Computed values

alpha-quartz silicon dioxide (P3₂21), C-for-Si substitution neighboring an interstitial Li atom, charge 0, spin 1/2, about C1 symmetry, nucleus: Si with 4 O at 1.61 to 1.62 Å, 2.92 Å from the atom with the most spin by DD-PBE0 on HSE06 geometries (remark: the isotropic part lacks core polarization) → A_iso(²⁹Si) -10.1 MHz, ²⁹Si anisotropic HFCC A_aniso (A∥ = A_iso + 2A_aniso) -2.06 MHz
α-Al2O3 (R-3c), Pt on Al's site, net spin 2 μB at charge -1 and 1 μB at charge -2 by HSE06 hybrid DFT (remark: one charge is never the lowest (negative U)) → (-/2-) double acceptor level above the valence band 6.09 eV, (-/2-) double acceptor level below the conduction band 2.03 eV
La₂Si₂O₇ (amorphous), reaction Si-O + HBr → Si-Br + H-O of one molecule with one Si-O bond, a single Si–O bond of 1.61 Å picked for a low-lying TS, where the attacked Si has 4 O neighbours and the leaving O has 1 Si and 2 La, inclined at 97° and 113° to the bond, in the reacted structure by r²SCAN+rVV10 (remark: a learned potential made the glass; other bonds change too; the molecule splits at another bond first; the attacked bond doesn't fully break) → Si–O distance for the scissile bond (attacked to departing atom) 1.70 Å, separation between the Si under attack and the incoming molecule's Br 2.77 Å, distance between the attacking molecule's bromine and the transferring hydrogen 2.97 Å, separation between the departing oxygen and the hydrogen being transferred 0.98 Å
breaking of the silicon–germanium bond of SiH(GeH₃)(OH)-GeH₃, a cluster mimicking SiGe, by the F⁻ anion with the NH₄⁺ cation in water, reactants plus 3 explicit H2O, preformed etchant complex conc. 1 M, associative mechanism by ωB97M-V/C-PCM//B3LYP-D4 (remark: this method missed its lab check; no saddle was found, so a constrained structure stands in for it) → Gibbs free energy change at 25 °C from the separated reactants to transition state 1 (Si-F bond-forming step) 32.0 kJ mol⁻¹
Rh (Fm-3m), cleavage through a sheet of interstitial F in the (111) plane, 4.0 F per nm² or 1 per 4 primitive cells of the plane, neutral cell, cut between atomic planes 2.19 Å apart, with F in the crystal before cleaving by r2SCAN meta-GGA (remark: r2SCAN probably overstates the clean faces' magnetism) → partial charge on fluorine from Bader analysis -0.66 e, minimum F-Rh distance 1.928 Å, out-of-plane expansion at the sheet 0.60 Å
HCOOH on the (10-15) face of ruthenium precovered by N,N′-dimethylacetamidinate at 2.4 per nm², 1.69 nm² cell, Me-amd: N,N'-dimethylacetamidinate by r²SCAN+rVV10//rev-vdW-DF2 (remark: the same calculation in rev-vdW-DF2 missed its lab check on clean surfaces) → E_ad (negative = bound) -0.92 eV
the reactant complex of the gas-phase ligand exchange ScH2Br + SiH4 → ScH3 + SiH3Br, singlet by ωB97M-V//ωB97X-D3(BJ) (remark: not checked against measurements) → H(298 K) − ΣH(free reactants, 298 K) -31.9 kJ mol⁻¹
bixbyite indium sesquioxide (Ia-3), Te-for-O substitution, M_tot = 1 μ_B at q = +3, M_tot = 0 μ_B at q = +2, metastable state at q = +2 by DD-r²SCAN (remark: it has rearranged away from the named sites; one charge is never the lowest (negative U); the host also self-traps holes; such values missed their lab check) → vertical emission energy for recombination of a valence band hole with the defect in charge state +2 1.00 eV, vertical absorption energy for exciting a valence band electron to the defect at charge +3 3.22 eV